Simulation summary

Crystal  Space group  Case  Method  Average surface formation energy [J m⁻²]  Mean direction-averaged surface stress (tensile positive) [N/m]
Zr3C2O(001) surface  C2/m, #12  terminated by 3 Zr over 3 C and, on the other side, terminated by CO2 over 3 Zr  r2SCAN  2.62  -0.8